{"compound": "ordered Hf0.5Zr0.5Se0.5Te1.5", "space_group": "P1", "method": "optB88-vdW", "density of states within about 0.4 eV of the Fermi level [states/eV per atom]": 0.230}
{"compound": "Al3Ni2V", "space_group": "P4/mmm", "method": "DFT (r2SCAN)", "density of states within about 0.4 eV of the Fermi level [states/eV per atom]": 0.478}
{"compound": "Cr5Mn", "space_group": "Cmmm", "method": "DFT (LDA)", "density of states within about 0.4 eV of the Fermi level [states/eV per atom]": 1.098}
{"compound": "Ca2Mg3Zn", "space_group": "P63/mmc", "system": "neutral N interstitial, 36-atom cell", "method": "DFT-PBEsol", "density of states within about 0.4 eV of the Fermi level [states/eV per atom]": 0.578}
{"compound": "S5Se3TaW3", "space_group": "P3m1", "system": "neutral tungsten vacancy (site 3 of 3), simulation box of 36 atoms", "method": "rVV10", "density of states within about 0.4 eV of the Fermi level [states/eV per atom]": 0.374}
{"compound": "GaSe2TeY4", "space_group": "P2/m", "system": "substitutional tin impurity at the gallium site, sublattice concentration 1/4", "method": "hybrid DFT (HSE06)", "density of states within about 0.4 eV of the Fermi level [states/eV per atom]": 0.299}
{"compound": "CGe5Si5Sn", "space_group": "Pmm2", "system": "neutral silicon vacancy (site 2 of 5), simulation box of 48 atoms", "method": "GFN1-xTB (tight binding)", "density of states within about 0.4 eV of the Fermi level [states/eV per atom]": 0.248}
{"compound": "AgInSe2", "space_group": "R-3m", "system": "substitutional gold impurity at the silver site, sublattice concentration 1/7", "method": "DFT-PBEsol", "density of states within about 0.4 eV of the Fermi level [states/eV per atom]": 0.363}
{"compound": "Ru2Si", "space_group": "Pnma", "system": "substitutional cobalt impurity at the ruthenium site (site 2 of 2), sublattice concentration 1/16", "method": "hybrid DFT (HSE06)", "density of states within about 0.4 eV of the Fermi level [states/eV per atom]": 0.501}
{"compound": "delta-Al3Ni2", "space_group": "P-3m1", "system": "Pb substituting for Ni, 1 in 12", "method": "v2-sregTM", "density of states within about 0.4 eV of the Fermi level [states/eV per atom]": 0.230}
{"compound": "Cu3Ir4O12", "space_group": "Im-3", "system": "neutral iridium interstitial, simulation box of 38 atoms", "method": "MS-PBEl", "density of states within about 0.4 eV of the Fermi level [states/eV per atom]": 0.600}
{"compound": "AuLa2Mg4Ni", "space_group": "Amm2", "system": "neutral magnesium vacancy (next to 1 Au, 5 La, 4 Mg and 2 Ni), simulation box of 32 atoms", "method": "r2SCAN+SOC", "density of states within about 0.4 eV of the Fermi level [states/eV per atom]": 0.629}
{"compound": "Al3Sr2Zn", "space_group": "Cm", "system": "substitutional calcium impurity at the strontium site (site 2 of 2), sublattice concentration 1/8", "method": "DFT-PBEsol", "density of states within about 0.4 eV of the Fermi level [states/eV per atom]": 0.445}
{"compound": "Zr2Pt3S5Se5", "space_group": "P3m1", "system": "neutral Zr vacancy (next to 6 S), 45-atom cell", "method": "rVV10", "density of states within about 0.4 eV of the Fermi level [states/eV per atom]": 0.353}
{"compound": "Ti4RhBi2", "space_group": "C2/c", "system": "neutral Bi-on-Rh antisite, 28-atom cell", "method": "hybrid DFT (HSE06)", "density of states within about 0.4 eV of the Fermi level [states/eV per atom]": 0.677}
{"compound": "La6MnRu11Sb12", "space_group": "Cmm2", "method": "AM05", "density of states within about 0.4 eV of the Fermi level [states/eV per atom]": 0.685, "spin polarisation near the Fermi level [%]": -9.04, "largest spin moment on one atom [μB]": 3.281}